First-principles data

| formula | symmetry | case | functional | remark | result |
|---|---|---|---|---|---|
| CeAs2O6F2 | P-3m1 | - | r2SCAN+rVV10 | - | energy of exfoliation 19.7 meV Å⁻²; exfoliation energy 56 meV per atom; monolayer ionization energy 8.69 eV; monolayer electron affinity χ 6.62 eV; layer thickness between outermost atomic planes 6.77 Å |
| wurtzite-stannite ZnAg$_{2}$SiS$_{4}$ | - | H interstitial ($\mathrm{H_{i}}$) | r2SCAN with HSE06 band edges | - | (+1/−1) defect level above the top of the valence band 1.56 eV; (+1/−1) defect level below the bottom of the conduction band 0.98 eV |
| orthorhombic PtOF$_{2}$ | Pca2$_{1}$, No. 29 | self-localized hole | r2SCAN+rVV10 | no self-trapped carrier was found | stabilisation energy of the self-trapped state 0.00 eV |
| cubic OsNiBa$_{2}$O$_{6}$(110) slab | Fm-3m, No. 225 | outermost layer 2 O, subsurface Ba$_{2}$NiOsO$_{2}$ | DFT-r2SCAN | - | mean in-plane tensile surface stress 0.0 N/m |